Within HSE06, Nb on Al's site in Al7BN8 (space group Cm) (an ordered alloy, on the 4b site with 4 N neighbours at a mean 1.90 Å) is found to have a distance from the Nb atom to its nearest neighbour, N (charge -1) of 1.99 Å, a displacement of the Nb atom from the lattice site (charge -1) of 0.27 Å, a distance from the Nb atom to its nearest neighbour, N (charge -2) of 2.11 Å and a displacement of the Nb atom from the lattice site (charge -2) of 0.35 Å.
α-In2Se3-prototype monolayer GaInSSe2 (top to bottom Se-In-S-Ga-Se) (relaxed starting from the polar arrangement, bottom metal 4-fold, top metal 6-fold coordinated) was studied in HSE06 on r²SCAN+rVV10 geometries (remark: not checked against measurements), where its valence band maximum relative to the vacuum above (at Γ) equals -6.723 eV and its conduction band minimum relative to the vacuum above (at Γ) equals -5.444 eV.
Within binary-encounter-Bethe (BEB) theory on G0W0 levels//ωB97X-D3(BJ), gaseous TiOCl2 (name: dichlorooxotitanium) (remark: not checked against measurements) is found to have a total electron-impact ionization cross section at 12 eV of 0.00811 Å², a total electron-impact ionization cross section at 15 eV of 1.35 Å², a total electron-impact ionization cross section at 20 eV of 4.13 Å², a total electron-impact ionization cross section at 30 eV of 7.73 Å², a total electron-impact ionization cross section at 50 eV of 10.7 Å² and a total electron-impact ionization cross section at 70 eV of 11.4 Å².
gaseous BMe2Ph (name: dimethyl(phenyl)borane) was studied in CCSD(T)//ωB97X-D3(BJ) (remark: not checked against measurements; more diffuse functions might bind the anion more), where its adiabatic electron affinity equals 0.07 eV and its anion vertical detachment energy equals 0.17 eV.
W_Hf near the a-HfO2/monolayer WS2 interface (distance to interface 1 = 2.2 Å, in a-HfO2, O coordination number 7) was studied in HISS (remark: one site in one model; one charge is only metastable; the defect moves or rebonds away from this site; the same calculation in HSE06 missed its lab check), where its transition level above valence band of monolayer WS2 (-1/-2) equals 3.07 eV.
S-doped BAs (F-43m, 3.12% of As sites substituted, 1.1×10²¹ cm⁻³) (periodically repeated neutral dopants, lattice constants fixed at the undoped r2SCAN values, no SOC) was studied in r2SCAN (remark: not checked against measurements), where its Fermi level above the conduction band edge (undoped host with as many electrons in jellium) equals 0.301 eV.
the gas-phase ligand exchange SiH2F2 + SiH4 → SiH3F + SiH3F was studied in PW6B95-D3(BJ)//ωB97X-D3(BJ) (remark: not checked against measurements), where its activation enthalpy at 298 K (from separated reactants, singlet path) equals 154.3 kJ/mol.
InN (space group P63mc) with 1.39% S occupancy of the N sites (4.5×10²⁰ S atoms per cm³) (periodically repeated neutral dopants, lattice constants fixed at the undoped r2SCAN values, no SOC) was studied in LAK on r²SCAN geometries (remark: not checked against measurements), where its band velocity relative to the undoped band's (corrected for the array's band folding, at the Fermi surface) equals 1, its spectral weight kept by the unfolded band (at the Fermi surface) equals 99 %, its share of the band on S (at the Fermi surface) equals 0.5 % and its share of the band on the replaced atom before doping (at the Fermi surface) equals 0.8 %.
An In atom (bonded to 5 O; to 6 O without the defect; 2.90 Å from the defect) at an O vacancy holding one H (charge -1; as H on metal; the missing O was bonded to 1 In and 2 Ga; nearest metals Ga at 1.7 Å, Ga at 1.9 Å, In at 1.9 Å, In at 3.2 Å and In at 3.3 Å) in amorphous In-Ga oxide (In:Ga = 2:1) was studied in r2SCAN (remark: such values missed their lab check, which had only other elements; a learned potential made the glass; it may ionize in a larger cell; metals trap two of the electrons, and in HSE06 such forms are almost never as stable as charge +1; the sign means little, as η is near 1), where its quadrupole coupling C_Q of ¹¹⁵In equals 226 MHz and its field-gradient asymmetry η equals 0.99.
the aqueous conversion of [Hf(C2H4NO2)(C2H5NO2)(OH)(H2O)3]²⁺ (pentagonal bipyramidal, singlet, ligand bound by 1 amine N and 2 carboxyl O, protonated at amine N) to [Hf(C2H5NO2)2(OH)2(H2O)3]²⁺ (dodecahedral, singlet, ligand bound by 3 carboxyl O, protonated at amine N ×2) (balanced by liquid water; ligand, in any protonation state: glycinate) was studied in ωB97M-V/SMD//B3LYP-D4 with 12 explicit outer waters and a learned potential's vibrations (remark: not checked against measurements; unsure by about 10 kJ/mol), where its standard Gibbs energy change at 25 °C equals 18.0 kJ/mol.
An O atom (bonded to 2 In and 1 Ga at 1.88 to 2.10 Å) in a-In–Ga–Zn–O with cation ratio In:Ga:Zn = 1:1:2 (pristine structure from quench run 8) was studied in r2SCAN (remark: such values missed their lab check; a learned potential made the glass), where its quadrupole coupling C_Q of ¹⁷O equals 3.91 MHz and its field-gradient asymmetry η equals 0.76.
an excess Zr atom in non-crystalline MoN (inserted into the largest voids, then relaxed, average over sites) was studied in RPBE on r²SCAN geometries (remark: not checked against measurements; a learned potential made the glass; the glass settled further at some sites), where its solution energy (against bulk Zr) equals -2.01 eV.
The 18 non-hydroxyl O atoms (those within 4 Å of the defect) at an O vacancy holding two H (charge +2; as one H on metal and a hydroxyl; the missing O was bonded to 3 In; nearest metals In at 2.0 Å, In at 2.3 Å, In at 2.7 Å, Zn at 2.8 Å and In at 3.5 Å) in non-crystalline In-Zn oxide of metal composition In:Zn = 5:1 was studied in r2SCAN (remark: not checked against measurements; a learned potential made the glass; without the cell's charged background, about 0.2 eV higher per unit of positive charge), where its mean initial-state O 1s binding-energy shift (relative to the same atoms without the defect) equals 0.18 eV.
Within G0W0@ωB97X-D3(BJ)//ωB97X-D3(BJ), gaseous ClF2 (name: chlorine difluoride) (remark: not checked against measurements) is found to have a binding energy of occupied level 1 (counted from the highest, with levels of like energy grouped) of 12.7 eV, a binding energy of occupied level 2 (counted from the highest, with levels of like energy grouped) of 13.1 eV, a binding energy of occupied level 3 (counted from the highest, with levels of like energy grouped) of 13.1 eV, a binding energy of occupied level 4 (counted from the highest, with levels of like energy grouped) of 14.6 eV, a binding energy of occupied level 5 (counted from the highest, with levels of like energy grouped) of 15.0 eV and a binding energy of occupied level 6 (counted from the highest, with levels of like energy grouped) of 15.9 eV.
Within r²SCAN molecular dynamics, the recoil ejection of AlF from the surface of initially bare Al(111), then modified (added F: 21.8 per nm²) (kick along the outward normal to the group AlF as a whole with ligands that it shared with its neighbours, which has 3 Al-Al, 5 Al-F and 1 F-Al bonds to the surface and whose Al lies 1.01 Å below the highest atom, 0.83 nm² cell at 0 K, one trajectory after a recoil of 12.74 eV) is found to have a gain in potential energy (at 85.7 fs) of 6.85 eV, a gain in potential energy (at 111.96 fs) of 8.04 eV, a gain in potential energy (at 137.9 fs) of 8.17 eV, a gain in potential energy (at 163.4 fs) of 8.02 eV and a gain in potential energy (at 187.22 fs) of 8.56 eV.
Within HSE06-D3//r²SCAN+rVV10, CoCp(CO)2 adsorbed on Ge(100)-(2×1), with one OH and one H on each dimer, and every OH on the same side of the row (coverage 0.78 per nm², intact) (remark: not checked against measurements; at best metastable, as a reacted form is lower in r2SCAN+rVV10) is found to have an adsorption energy (negative if bound) of -0.62 eV.
Within HSE06 on r²SCAN geometries, an H on metal at an O vacancy holding two H (charge 0) in a-In–Ga–Zn–O with cation ratio In:Ga:Zn = 2:3:1 (remark: such values missed their lab check, which had only other elements; a learned potential made the glass; some sites include a lasting rearrangement of the glass) is found to have a size of the quadrupole coupling C_Q of ²H (mean over 16 sites) of 0.075 MHz, a size of the quadrupole coupling C_Q of ²H (lowest of 16 sites) of 0.038 MHz, a size of the quadrupole coupling C_Q of ²H (highest of 16 sites) of 0.109 MHz and a scatter (1σ) of the size of the quadrupole coupling C_Q of ²H (over 16 sites) of 0.018 MHz.
one B atom on free-standing pristine monolayer 1H-WS2 was studied in rev-vdW-DF2 on r²SCAN+rVV10 geometries (remark: r2SCAN+rVV10 missed the one such barrier measured; bonds of the sheet break open; partly strain, at r2SCAN+rVV10's lattice constant), where its energy relative to the free atom (at the transition state for passing through) equals -1.63 eV.
An O atom (neighbours In at 2.11 Å (which has 5 O), In at 2.19 Å (6 O), In at 2.31 Å (6 O), In at 2.34 Å (6 O), In at 2.62 Å (6 O); 2.44 Å from the defect) at an O vacancy (charge +2; the missing O was bonded to 3 In; nearest metals In at 2.2 Å, In at 2.3 Å, In at 2.4 Å, In at 3.1 Å and In at 3.2 Å) in In2O3 in the amorphous state was studied in r²SCAN with half a core hole (remark: such values missed their lab check; a learned potential made the glass), where its shift of the onset of the O K-edge absorption (relative to the same atom without the defect) equals -0.01 eV and its shift of the centroid of the O K-edge absorption (relative to the same atom without the defect) equals -0.28 eV.
The reaction Si-CH3 + H2S → Si-SH + CH4 of one molecule with one Si-CH3 bond in porous organosilicate glass (SiCOH) with two methyl groups to three Si (modelled as Si27C18O45H54) (at one 1.84 Å bond picked as typical, with the attacked Si bonded to O at 1.62, O at 1.62, O at 1.64 and C at 1.84 Å, and the leaving C to H at 1.09, H at 1.09, H at 1.10 and Si at 1.84 Å at angles of 111°, 111° and 111° to the bond) was studied in transition-state theory on r²SCAN+rVV10 (remark: not checked against measurements; the glass is a bond-switching model; may be several orders of magnitude too high; no tunnelling or back reaction), where its log10 of the rate constant in s⁻¹ (once the molecule is beside the bond, 25 °C) equals -31.0 and its log10 of the rate per bond in s⁻¹ (in equilibrium with the gas at 1 bar, 25 °C) equals -32.7.
Within harmonic transition-state theory on RPBE//rev-vdW-DF2, the reaction CHCHCCCHCHCCH* → CHCCHCHCC* + C2H2* on Rh(100) is found to have a log10 of the forward rate constant in s⁻¹ (200 °C) of 2.9, a log10 of the forward rate constant in s⁻¹ (300 °C) of 4.7, a log10 of the forward rate constant in s⁻¹ (400 °C) of 6.0 and a log10 of the backward rate constant in s⁻¹ (300 °C, per site at unit coverages) of 1.1.
Within HSE06, interstitial hydrogen close to the interface of o-Hf0.5Zr0.5O2(100) with amorphous Al2O3 (3.5 Å into the amorphous Al2O3 from interface 1, bonded to 1 O at charge +1, bonded to 2 Al at charge -1, Fermi level at the VBM of orthorhombic Hf0.5Zr0.5O2, against H2 molecules) (remark: one site in one model; not checked against measurements) is found to have a formation energy (charge 0) of 2.53 eV and a formation energy (charge -1) of 5.03 eV.
gaseous MgCp2(OH2) (name: aquabis(cyclopentadienyl)magnesium) was studied in ωB97M-V//ωB97X-D3(BJ), where its change in the cation's energy on relaxing from the neutral's geometry equals -0.37 eV.
Within rev-vdW-DF2, SiH4* → SiH3* + H* on Cl-precovered, Si-terminated tetragonal MoSi2(112) (4.8 Cl/nm²) (in-plane cell area 1.24 nm²) (remark: this method missed its lab check on clean surfaces' barriers; the surface itself rearranges; the layer rearranges into a higher form than its reference, and a lower one may exist; the saddle has no imaginary mode on a rigid slab) is found to have a reverse activation barrier from the separately adsorbed products of 0.53 eV.